| Compound | Symmetry | Case | Method | Remark | Result |
|---|---|---|---|---|---|
| zircon-type ZrSiO4 | - | missing Si atom, charge -1, spin 1/2, about C1 symmetry, nucleus: Zr with 8 O at 1.95 to 2.37 Å, 4.3 Å from the atom with the most spin | DD-PBE0 on HSE06 geometries | the state is in doubt | C_Q(⁹¹Zr) -44.5 MHz; Voronoi atomic spin population ρ 0.002 electrons |
| monoclinic HfZrO4 (HZO) | Pc | N replacing O, polar orthorhombic phase, Hf and Zr in alternate (001) planes, charge 0, spin 1/2, on the O site with 2 Hf and 1 Zr at a mean 2.11 Å, about C1 symmetry, nucleus: Zr with 6 O at 2.04 to 2.29 Å and 1 N at 2.20 Å, 2.2 Å from the atom with the most spin | HSE06 hybrid DFT | this charge is never the stable one | C_Q(⁹¹Zr) 15.6 MHz; quadrupole asymmetry parameter 0.85; Voronoi atomic spin population ρ -0.007 electrons; PAW-sphere s spin population of the atom -0.003 electrons; d contribution to the site's PAW-sphere spin magnetisation -0.007 electrons; f-projected spin magnetization within the atom's PAW sphere 0.001 electrons |
| baddeleyite (zirconium oxide) | - | N replacing O, charge 0, spin 1/2, on the O site with 3 Zr at a mean 2.09 Å, about C1 symmetry, nucleus: Zr with 6 O at 2.04 to 2.27 Å and 1 N at 2.20 Å, 2.2 Å from the atom with the most spin | HSE06 hybrid DFT | this charge is never the stable one | C_Q(⁹¹Zr) -28.9 MHz; quadrupole asymmetry parameter 0.61; Voronoi atomic spin population ρ -0.007 electrons; PAW-sphere s spin population of the atom -0.003 electrons; d contribution to the site's PAW-sphere spin magnetisation -0.009 electrons; f-projected spin magnetization within the atom's PAW sphere 0.001 electrons |
| α-quartz silicon dioxide | - | pair made of Zr replacing Si and a missing Si atom, charge -1, spin 1/2, about C1 symmetry, nucleus: Zr with 6 O at 1.96 to 2.42 Å, part of the defect, 2.42 Å from the atom with the most spin | HSE06 hybrid DFT | - | C_Q(⁹¹Zr) -60.7 MHz; quadrupole asymmetry parameter 0.73; Voronoi atomic spin population ρ -0.004 electrons; PAW-sphere s spin population of the atom -0.001 electrons; d contribution to the site's PAW-sphere spin magnetisation -0.003 electrons |